formula  symmetry  case  theory  remark  mean spacing of neighbouring layers [angstrom]
ordered Bi2Se0.5Te2.5  No. 6  -  PBE+D3(BJ)  -  9.989
SnNb2S6  C2/m  -  PBE+D3(BJ)  -  5.464
ordered Hf0.8Zr0.2Se2  No. 12  -  r2SCAN+D3(BJ)  -  6.192
NdLaBr4 (neodymium lanthanum bromide)  No. 12  -  PBE+D3(BJ)  -  6.225
ZnPTe3  No. 12  -  PBE+D3(BJ)  -  6.964
ordered Cd0.5Zn0.5Br2  No. 12  -  PBE+D3(BJ)  -  6.238
MoReS4 (molybdenum rhenium sulfide)  No. 8  -  PBE+D3(BJ)  -  6.000
W3S5Te  No. 8  -  PBE+D3(BJ)  -  6.293
TiMoTe4 (titanium molybdenum telluride)  No. 12  -  rev-vdW-DF2  -  6.842
CdMnCl4  C2/m  -  rev-vdW-DF2  -  5.799
ordered W0.25Mo0.75S2  No. 8  -  r2SCAN+D3(BJ)  -  6.146
ordered MoSe0.5Te1.5  No. 6  -  PBE+D3(BJ)  -  13.06
WReSe4 (tungsten rhenium selenide)  No. 8  -  PBE+D3(BJ)  -  6.421
monoclinic molybdenum(IV) telluride  -  -  PBE+D3(BJ)  -  6.617
SnGe3AsS2Cl  No. 6  -  rev-vdW-DF2  -  10.31
ordered InSe0.5S0.5  No. 6  -  r2SCAN+D3(BJ)  -  8.307
TaSnS4  P2/m  -  PBE+D3(BJ)  -  5.626
H4SnN2F2  No. 12  -  r2SCAN+D3(BJ)  -  4.743
NbS2Cl2  No. 12  -  PBE+D3(BJ)  -  6.135
MoVS3Te  Pm  -  PBE+D3(BJ)  -  6.197
PtSnMoSe6 (platinum tin molybdenum selenide)  No. 146  2D form, 2 ML  rev-vdW-DF2  doubtful: the cells may differ in a second way, such as a distortion that only some of them made, so their differences needn't come from the stated change  5.624
AuH4CoO4  P-1  sheet, 2 layers  rVV10  doubtful: the cells may differ in a second way, such as a distortion that only some of them made, so their differences needn't come from the stated change  4.851
ordered Sn0.5Ge0.5Se2  No. 10  -  r2SCAN+D3(BJ)  -  6.163
PtHf4S8Se2  No. 8  -  PBE+D3(BJ)  -  5.843